Computed values

DFT-HSE06 run on orthorhombic ZrRu3O8 (space group No. 71) (remark: doubtful: it includes the strain energy of another functional's geometry) finished: E_form = -1.50 eV per atom
DFT-PBEsol run on trigonal Ir2NiSi6 (space group No. 164) finished: E_form = -0.53 eV per atom
DFT-r2SCAN run on LaPtAs (space group P-6m2) finished: E_form = -1.47 eV per atom
DFT-r2SCAN run on orthorhombic WRu3O8 (space group No. 71) finished: E_form = -1.47 eV per atom
SOGGA run on tetragonal Cu5SbTe2 (space group No. 139) (remark: doubtful: it includes the strain energy of another functional's geometry) finished: E_form = 0.02 eV per atom
PET-MAD-S 1.6 (machine-learned potential) run on monoclinic WMo2C3 (space group No. 8) finished: E_form = -0.20 eV per atom
PET-MAD-S 1.6 (machine-learned potential) run on orthorhombic Hf5Mo (space group No. 65) finished: E_form = -0.02 eV per atom
rev-vdW-DF2 run on double perovskite Ba2ScNbO6 (space group No. 225) (remark: doubtful: it includes the strain energy of another functional's geometry) finished: E_form = -3.40 eV per atom
DFT-r2SCAN run on BaNi3Ag2 (space group P6/mmm) finished: E_form = 0.16 eV per atom
DFT-r2SCAN run on tetragonal CuAlSnS4 (space group No. 82) finished: E_form = -0.76 eV per atom
DFT-PBEsol run on tetragonal BaInSiF (space group No. 129) finished: E_form = -1.58 eV per atom
DFT-r2SCAN run on rhombohedral Yb2BiTe (space group No. 166) (remark: doubtful: it relaxed to a cell whose proportions differ from the given one's by over 8%) finished: E_form = -1.41 eV per atom
SCAN run on monoclinic ordered Zn0.5Hg0.5Se (space group No. 8) (remark: doubtful: it includes the strain energy of another functional's geometry) finished: E_form = -0.46 eV per atom
MS-PBEl run on cubic NbPtCu4 (space group No. 216) finished: E_form = -0.20 eV per atom
DFT-r2SCAN run on orthorhombic ordered Ta1.5Nb0.5Ni (space group No. 38) finished: E_form = -0.09 eV per atom
DFT-PBEsol run on monoclinic ordered MgSb0.5As1.5 (space group No. 5) finished: E_form = -0.26 eV per atom
DFT-r2SCAN run on orthorhombic MgPb2S3 (space group No. 71) finished: E_form = -0.96 eV per atom
PET-OMAD-S+D3(BJ) (machine-learned potential) run on Zn7S6Se (space group R3m) finished: E_form = -0.83 eV per atom
rev-vdW-DF2 run on monoclinic CdPb3SSeTe2 (space group No. 8) (remark: doubtful: it includes the strain energy of another functional's geometry) finished: E_form = -0.45 eV per atom
DFT-PBEsol run on tetragonal MgNaAgSnS4 (space group No. 82) finished: E_form = -0.75 eV per atom
DFT-r2SCAN run on orthorhombic ordered In0.5Al0.5BAs2 (space group No. 25) finished: E_form = -0.02 eV per atom
WC run on rhombohedral KNCO (space group No. 160) finished: E_form = -1.02 eV per atom
DFT-HSE06 run on cubic TiIrCoIn (space group No. 216) finished: E_form = -0.65 eV per atom
DFT-r2SCAN run on monoclinic PbZn3TeSSe2 (space group No. 8) finished: E_form = -0.64 eV per atom